Computed values

1. amorphous SiO2 with 4.1 OH per nm², etch step (*O)3SiF + HF(g) + HF(g) → (*O)2SiF2 + *OH + HF(g) (HF breaking the Si-O back bond, with a second HF as the proton's relay), at a site where one Si atom starts bonded to F at 1.56, O at 1.61, O at 1.62, O at 1.63 Å, 1.45 nm² cell: r²SCAN+rVV10 (remark: one patch of a glass that a learned potential made; one site of one small amorphous model; the surface is metastable, as it has a lower form) TS Bader partial charge on the reacting O atom -1.60 e, TS Bader partial charge on the reacting Si atom 3.37 e
2. a-TiO₂ slab with 4.1 surface OH per nm², reaction MoO2Br2 → MoO2Br* + Br*, 1.46 nm² surface unit cell: r²SCAN+rVV10 (remark: one patch of a glass that a learned potential made; the saddle may be that of another motion) partial charge of the reacting O atom at the transition state from Bader analysis -1.18 e, partial charge of the reacting Ti atom at the transition state from Bader analysis 2.30 e, partial charge of the reacting Mo atom at the transition state from Bader analysis 2.54 e, partial charge of the reacting Br atom at the transition state from Bader analysis -0.60 e